DFT results

Ce3Mo2N6 (space group I4/mmm)
functional: DFT-r2SCAN
formation energy per atom: -1.27 eV per atom

NaV2O4 (space group Cmcm), no spin
functional: DFT-r2SCAN
formation energy per atom: -2.42 eV per atom

AgBa2GaO5 (space group P4/mmm)
functional: DFT-r2SCAN
formation energy per atom: -1.96 eV per atom

HfTiIr6B (space group P4/nmm)
functional: DFT-r2SCAN
formation energy per atom: -0.84 eV per atom

Ra3SrTe4 (space group Pm-3m)
functional: r2SCAN+rVV10
formation energy per atom: -1.97 eV per atom

Rb2PdP2 (space group Cmcm)
functional: DFT-r2SCAN
formation energy per atom: -0.63 eV per atom

chalcopyrite magnesium silicon arsenide (space group I-42d)
functional: HSEsol
formation energy per atom: -0.40 eV per atom

lutetium oxybromide (space group Pmmn)
functional: r2SCAN+rVV10
formation energy per atom: -3.14 eV per atom

LaPd2P2 (space group I4/mmm)
functional: DFT-PBEsol
formation energy per atom: -1.08 eV per atom

Na6AuTe2F (space group Fm-3m)
functional: DFT-PBE
formation energy per atom: -1.03 eV per atom

In3SbAs2 (space group Imm2)
functional: DFT-r2SCAN
formation energy per atom: -0.33 eV per atom

TlVCl3 (space group P6_3/mmc)
functional: r2SCAN+U+rVV10
formation energy per atom: -1.46 eV per atom

KAu2Zn2 (space group P-3m1)
functional: DFT-r2SCAN
formation energy per atom: -0.13 eV per atom

Pb3PO2F7 (space group Amm2)
functional: r2SCAN+rVV10
formation energy per atom: -2.54 eV per atom

RbVF3 (space group Fd-3m)
functional: r2SCAN+U
formation energy per atom: -2.95 eV per atom

Tl2ThF6 (space group P-62m)
functional: DFT-HSE06
formation energy per atom: -3.22 eV per atom

Cs4Cl3 (space group P4/mmm)
functional: DFT-PBE
formation energy per atom: -1.70 eV per atom

ScSi2 (space group Cmcm)
functional: DFT-r2SCAN
formation energy per atom: -0.51 eV per atom

Al3SbO6 (space group P-3)
functional: r2SCAN+rVV10
formation energy per atom: -2.87 eV per atom

Li5Mg2Ge (space group P4/mmm)
functional: DFT-HSE06
formation energy per atom: -0.18 eV per atom

Li5Fe3F12 (space group P1)
functional: r2SCAN+U
formation energy per atom: -2.86 eV per atom

palladium chloride (space group P6/m)
functional: DFT-PBE
formation energy per atom: -0.52 eV per atom
measured: PdCl2 (phase not stated): formation enthalpy = -180 kJ/mol (298 K)

ZrTi5Al3 (space group P-6m2)
functional: DFT-PBEsol
formation energy per atom: -0.31 eV per atom

TlPaS3 (space group Fd-3m)
functional: r2SCAN+rVV10
formation energy per atom: -1.29 eV per atom

FeV2Se4 (space group Pm)
functional: DFT-r2SCAN
formation energy per atom: -0.77 eV per atom

Y4BiO4Cl (space group C2/m)
functional: r2SCAN+rVV10
formation energy per atom: -3.21 eV per atom

Ba2CdReO6 (space group Fm-3m)
functional: DFT-r2SCAN
formation energy per atom: -2.34 eV per atom

H3IO2 (space group P-1)
functional: r2SCAN+D4
formation energy per atom: -0.75 eV per atom

NaRaSeF (space group P4/nmm)
functional: DFT-HSE06
formation energy per atom: -2.44 eV per atom

Ba6FeO7 (space group Immm)
functional: r2SCAN+U
formation energy per atom: -2.67 eV per atom

perovskite SrBiO3
functional: DFT-HSE06
formation energy per atom: -1.79 eV per atom

BiVI5Br (space group Cc)
functional: r2SCAN+rVV10
formation energy per atom: -0.65 eV per atom